Calculated properties

We ran PBE0@PBE on a sheet of ordered GeSe0.5Te0.5 (uniaxial strain of +2% in the sheet plane, transverse to the shortest primitive vector) and found that its theoretical lowest direct band-gap energy E_dir is 1.785 eV. We ran GW (G0W0@LDA) on AuBiF4 [Cmmm] and found that its theoretical lowest direct band-gap energy E_dir is 2.521 eV.